Calculated properties

LAK on r2SCAN geometries run on amorphous InGaZnO_x (In/Ga/Zn molar ratio 3/1/1), In atom (bonded to 5 O; 3.24 Å from the defect) at an O vacancy holding one H (charge +1; as H on metal; the missing O was bonded to 2 In and 1 Ga; nearest metals Ga at 1.8 Å, In at 2.1 Å, In at 2.6 Å, In at 3.2 Å and In at 3.7 Å) (remark: such values missed their lab check, which had only other elements; a learned potential made the glass) finished: nuclear quadrupole interaction constant C_Q(¹¹⁵In) = -160 MHz
DFT-r2SCAN run on amorphous oxide of In and Ga in the atomic ratio 1:5, Ga atom (bonded to 4 O; 2.89 Å from the defect) at an O vacancy holding one H (charge -1; as H on metal; the missing O was bonded to 1 In and 2 Ga; nearest metals Ga at 1.6 Å, In at 1.7 Å, Ga at 2.2 Å, Ga at 3.3 Å and In at 3.4 Å) (remark: not checked against measurements; a learned potential made the glass; metals trap two of the electrons, and in HSE06 such forms are almost never as stable as charge +1; includes a lasting rearrangement of the glass; without the cell's charged background, about 0.2 eV higher per unit of positive charge; with the core hole its sign may differ) finished: Ga 1s binding energy shift without final-state effects, relative to the Ga average in the defect-free film = 0.14 eV, initial-state contribution to the Ga 1s binding energy shift, referenced to the same atom with no defect present = 0.01 eV